crystal	system	method	remark	reaction energy of the ligand's uptake [eV]
fluorinated (-111)-oriented slab of monoclinic ZrO2 with 18.0 × 10¹⁴ fluorine atoms per cm²	reaction Zr* + PMe3(g) → Zr(PMe3)* at a top Zr atom (originally bonded to 6 F; already out on the surface, 6.4 Å from its lattice site), rebuilt surface geometry, in-plane cell area 1.33 nm²	RPBE//r²SCAN+rVV10	not checked against measurements; a state may be metastable; the surface has many rebuilt forms, and lower ones may exist; the surface is metastable, as it has a lower form	-0.29